- Li2CdPd (Fm-3m), neutral Pd vacancy, 32-atom cell, from the pure elements: r2SCAN meta-GGA energy of formation 1.19 eV
- ordered Ge$_{0.5}$Si$_{0.5}$CrSe$_3$, neutral Ge$_{Cr}$ center in a sheet, 30-atom host supercell, chemical potentials taken from the elemental phases: DFT-LDA (remark: doubtful: it includes the strain energy of another functional's geometry) energy of formation 0.66 eV